First-principles data

Ga9Pt2Sc3 [Immm] was studied in r²SCAN, where its Ga 4p PDOS per atom integrated over occupied states equals 2.3 and its occupied Ga 4p band centre relative to EF equals -3.95 eV.
Within r²SCAN, AlLiNaO12P3Ti [C2] is found to have an Al 3p PDOS per atom integrated over occupied states of 0.8, a band center ε_3p − E_VBM of occupied Al states of -5.78 eV, a Ti 3d PDOS per atom integrated over occupied states of 1.9, a band center ε_3d − E_VBM of occupied Ti states of -4.07 eV, a P 3p PDOS per atom integrated over occupied states of 1.0 and a band center ε_3p − E_VBM of occupied P states of -5.35 eV.
Mn4MoNb5 [P4/mmm] was studied in r²SCAN, where its Nb 4d PDOS per atom integrated over occupied states equals 4.2, its occupied Nb 4d band centre relative to EF equals -2.58 eV, its Mo 4d PDOS per atom integrated over occupied states equals 5.3, its occupied Mo 4d band centre relative to EF equals -2.17 eV, its Mn 3d PDOS per atom integrated over occupied states equals 5.9 and its occupied Mn 3d band centre relative to EF equals -1.77 eV.
calcium peroxide (CaO2) [Pna2_1] was studied in r²SCAN, where its O 2p PDOS per atom integrated over occupied states equals 4.7 and its band center ε_2p − E_VBM of occupied O states equals -2.92 eV.
La4OSn2 [P2_1/m] was studied in r²SCAN, where its La 5d PDOS per atom integrated over occupied states equals 1.9, its occupied La 5d band centre relative to EF equals -2.09 eV, its La 4f PDOS per atom integrated over occupied states equals 0.2, its occupied La 4f band centre relative to EF equals -1.97 eV, its Sn 5s PDOS per atom integrated over occupied states equals 1.4 and its occupied Sn 5s band centre relative to EF equals -6.96 eV.
Ge4Sn2V6Y [P6/mmm] was studied in r²SCAN, where its Y 4d PDOS per atom integrated over occupied states equals 2.4, its occupied Y 4d band centre relative to EF equals -2.37 eV, its V 3d PDOS per atom integrated over occupied states equals 4.0, its occupied V 3d band centre relative to EF equals -1.51 eV, its Sn 5s PDOS per atom integrated over occupied states equals 1.3 and its occupied Sn 5s band centre relative to EF equals -7.56 eV.
MgMnCm2O6 [P2_1/c] was studied in r2SCAN+U, where its Mn 3d PDOS per atom integrated over occupied states equals 4.8, its band center ε_3d − E_VBM of occupied Mn states equals -4.16 eV, its Cm 6d PDOS per atom integrated over occupied states equals 1.2, its centre of the filled Cm 6d band with respect to the valence band maximum equals -3.23 eV, its Cm 5f PDOS per atom integrated over occupied states equals 7.1 and its centre of the filled Cm 5f band with respect to the valence band maximum equals -0.81 eV.
Within r2SCAN+rVV10, Cl6Po2Ta [P-1] is found to have a Ta 5d PDOS per atom integrated over occupied states of 3.2, a Po 6p PDOS per atom integrated over occupied states of 3.6, a band center ε_6p − E_VBM of occupied Po states of -2.50 eV, a Cl 3p PDOS per atom integrated over occupied states of 5.4 and a band center ε_3p − E_VBM of occupied Cl states of -3.15 eV.
Within r²SCAN, Ag2EuInS4 [I-42m] is found to have an Ag 4d PDOS per atom integrated over occupied states of 9.7, an occupied Ag 4d band centre relative to EF of -4.18 eV, a Eu 5d PDOS per atom integrated over occupied states of 1.4, a Eu 4f PDOS per atom integrated over occupied states of 6.7, an occupied Eu 4f band centre relative to EF of -0.39 eV and an In 5s PDOS per atom integrated over occupied states of 0.9.
Within r²SCAN, C3Cr4Ge3Ti2 [C2/c] is found to have a Ge 4p PDOS per atom integrated over occupied states of 2.8, an occupied Ge 4p band centre relative to EF of -3.83 eV, a C 2p PDOS per atom integrated over occupied states of 3.3 and an occupied C 2p band centre relative to EF of -4.51 eV.
Within r2SCAN+rVV10, MnSbSn2Te5 [Cmc2_1] is found to have a Mn 3d PDOS per atom integrated over occupied states of 5.5, a band center ε_3d − E_VBM of occupied Mn states of -3.18 eV, a Sn 5s PDOS per atom integrated over occupied states of 1.9, a band center ε_5s − E_VBM of occupied Sn states of -6.15 eV, a Sn 5p PDOS per atom integrated over occupied states of 2.0 and a Sb 5s PDOS per atom integrated over occupied states of 1.9.
Ba4NbAs4 [P42/nmc] was studied in r2SCAN+rVV10, where its Ba 5p PDOS per atom integrated over occupied states equals 6.0, its occupied Ba 5p band centre relative to EF equals -14.27 eV, its Nb 4d PDOS per atom integrated over occupied states equals 4.3, its As 4s PDOS per atom integrated over occupied states equals 1.7, its occupied As 4s band centre relative to EF equals -10.61 eV and its As 4p PDOS per atom integrated over occupied states equals 4.5.
Within r2SCAN+rVV10, InS2Te [R-3m] is found to have an In 5s PDOS per atom integrated over occupied states of 0.9, an occupied In 5s band centre relative to EF of -7.36 eV, an In 5p PDOS per atom integrated over occupied states of 1.6, a Te 5s PDOS per atom integrated over occupied states of 2.0, an occupied Te 5s band centre relative to EF of -11.03 eV and a Te 5p PDOS per atom integrated over occupied states of 3.8.
FeZrTe2 [Pmna] was studied in r2SCAN+rVV10, where its Te 5p PDOS per atom integrated over occupied states equals 4.4 and its occupied Te 5p band centre relative to EF equals -3.55 eV.
AlBaBi2 [P4/nmm] was studied in r2SCAN+rVV10, where its Ba 5p PDOS per atom integrated over occupied states equals 6.0, its occupied Ba 5p band centre relative to EF equals -13.83 eV, its Al 3p PDOS per atom integrated over occupied states equals 2.1, its Bi 6s PDOS per atom integrated over occupied states equals 1.8, its occupied Bi 6s band centre relative to EF equals -10.57 eV and its Bi 6p PDOS per atom integrated over occupied states equals 3.8.
LaPS4 [I4_1/acd] was studied in r2SCAN+rVV10, where its La 5d PDOS per atom integrated over occupied states equals 1.7, its La 4f PDOS per atom integrated over occupied states equals 0.2, its band center ε_4f − E_VBM of occupied La states equals -1.04 eV, its P 3p PDOS per atom integrated over occupied states equals 2.8, its S 3p PDOS per atom integrated over occupied states equals 4.6 and its band center ε_3p − E_VBM of occupied S states equals -2.00 eV.
Within r2SCAN+rVV10, AlNa3Se3 [P2_1/c] is found to have an Al 3p PDOS per atom integrated over occupied states of 1.8, a Se 4p PDOS per atom integrated over occupied states of 5.0 and a band center ε_4p − E_VBM of occupied Se states of -1.37 eV.
I8In6Sn [R-3] was studied in r2SCAN+rVV10, where its In 5s PDOS per atom integrated over occupied states equals 1.9, its band center ε_5s − E_VBM of occupied In states equals -2.99 eV, its In 5p PDOS per atom integrated over occupied states equals 1.0, its Sn 5s PDOS per atom integrated over occupied states equals 2.0, its band center ε_5s − E_VBM of occupied Sn states equals -5.64 eV and its Sn 5p PDOS per atom integrated over occupied states equals 1.7.
As4Pd4TiZr2 [Pm] was studied in r²SCAN, where its Zr 4d PDOS per atom integrated over occupied states equals 3.0, its occupied Zr 4d band centre relative to EF equals -2.92 eV, its Ti 3d PDOS per atom integrated over occupied states equals 2.9, its occupied Ti 3d band centre relative to EF equals -2.18 eV, its Pd 4d PDOS per atom integrated over occupied states equals 9.2 and its occupied Pd 4d band centre relative to EF equals -3.71 eV.
FeNi [I4_1/amd] was studied in r²SCAN, where its Fe 3d PDOS per atom integrated over occupied states equals 6.7, its occupied Fe 3d band centre relative to EF equals -3.29 eV, its Ni 3d PDOS per atom integrated over occupied states equals 8.8 and its occupied Ni 3d band centre relative to EF equals -2.58 eV.
Fr2Ag2ZrTe4 [C222] was studied in r2SCAN+rVV10, where its Te 5p PDOS per atom integrated over occupied states equals 4.8 and its band center ε_5p − E_VBM of occupied Te states equals -1.86 eV.
Within r²SCAN, BaIn6Pt4 [P-6m2] is found to have an In 5p PDOS per atom integrated over occupied states of 2.1 and an occupied In 5p band centre relative to EF of -3.63 eV.
Within r²SCAN, Ge3Mg4SiSr2 [P-4m2] is found to have a Ge 4s PDOS per atom integrated over occupied states of 1.7, an occupied Ge 4s band centre relative to EF of -8.15 eV, a Ge 4p PDOS per atom integrated over occupied states of 4.2, an occupied Ge 4p band centre relative to EF of -1.93 eV, a Si 3p PDOS per atom integrated over occupied states of 3.6 and an occupied Si 3p band centre relative to EF of -2.29 eV.
CaLu2O4 [Fd-3m] was studied in r²SCAN, where its Lu 5d PDOS per atom integrated over occupied states equals 1.2, its band center ε_5d − E_VBM of occupied Lu states equals -2.29 eV, its Lu 4f PDOS per atom integrated over occupied states equals 14, its band center ε_4f − E_VBM of occupied Lu states equals -1.44 eV, its O 2p PDOS per atom integrated over occupied states equals 5.1 and its band center ε_2p − E_VBM of occupied O states equals -1.75 eV.